DFT results

We ran DD-r²SCAN on B on C's site next to interstitial C in C (Fd-3m) (in its lowest form at each charge) (remark: the spin is unsure) and found that its lowest principal value of the elastic dipole (positive if it expands the crystal) (charge -1, Fermi level at the valence band top) is 21.2 eV, its middle principal value of the elastic dipole (positive if it expands the crystal) (charge -1, Fermi level at the valence band top) is 21.9 eV and its highest principal value of the elastic dipole (positive if it expands the crystal) (charge -1, Fermi level at the valence band top) is 67.2 eV. When Hf incorporated on the In sublattice neighboring a Zn-on-Ga antisite in ZnGaInO₄ (P2/m) (Ga and Zn ordered in rows, charge +1, spin 1/2, on the In site with 6 O at a mean 2.19 Å, about Cs symmetry, nucleus: O with 1 Ga at 1.94 Å and 2 Zn at 2.05 Å, with the most spin) is calculated with r²SCAN on HSE06 geometries (remark: in a test radical the isotropic part was over 25% off the all-electron value), the isotropic ¹⁷O hyperfine coupling a is -88.9 MHz and the axial ¹⁷O hyperfine coupling b (A∥ = a + 2b) is -103 MHz. When vanadium incorporated on the Zr sublattice in ZrB₂ (P6/mmm) (chemical-potential range limited by precipitation of the pure elements or by vacancies forming spontaneously, without other compounds as competing phases) is calculated with RPBE on r²SCAN geometries (remark: not checked against measurements; may not be converged with the cell's size), the solution energy (Zr-rich, V from bulk V) is 1.76 eV and the solution energy (B-rich, V from bulk V) is -1.23 eV. When Sc incorporated on the Mg sublattice neighboring the H interstitial in MgO (Fm-3m) (lowest-energy configuration for each charge state) is calculated with HSE06 (remark: the pair may not be bound; not checked against measurements), the relaxation volume (charge +2, Fermi level at the valence band top) is 10.9 Å³, the relaxation volume (charge +2, Fermi level at the conduction band bottom) is 31.6 Å³, the slope of the formation energy with tensile biaxial strain in the (001) plane (charge +2, Fermi level at the valence band top) is -155 meV/%, the slope of the formation energy with tensile strain under uniaxial stress along [110] (charge +2, Fermi level at the valence band top, minimum over orientations) is -93 meV/% and the slope of the formation energy with tensile strain under uniaxial stress along [110] (charge +2, Fermi level at the valence band top, maximum over orientations) is -55 meV/%.